* AlGa5Mg2 (Pbam): DFT (r2SCAN) 4s-projected electron count per Ga site in the occupied bands 1.3, centre of gravity of the occupied Ga 4s states with respect to the Fermi energy -5.76 eV, 4p-projected electron count per Ga site in the occupied bands 2.2, centre of gravity of the occupied Ga 4p states with respect to the Fermi energy -3.89 eV, 3p-projected electron count per Al site in the occupied bands 2.1, centre of gravity of the occupied Al 3p states with respect to the Fermi energy -4.38 eV
* C16H16CdN6O8 (P-1): r2SCAN+rVV10 in-plane conduction-band effective mass 12 m0, me* (DOS) 11 m0, CB effective density of states at 300 K 8.7e+20 cm^-3, CB1–CB2 separation 0.17 eV, hole eff. mass 25 m0, in-plane mh* 23 m0
* hureaulite (Mn5(HPO4)2(PO4)2·4H2O): r2SCAN+U ⟨q_Bader⟩(Mn) 1.61 e, ⟨q_Bader⟩(H) 0.64 e, ⟨q_Bader⟩(P) 3.87 e, ⟨q_Bader⟩(O) -1.50 e
* IrFe4Zr5 (P4/mmm): DFT (r2SCAN) N(EF) with SOC 0.73 per eV per atom, spin-orbit-corrected cohesive energy E_coh 5.50 eV/atom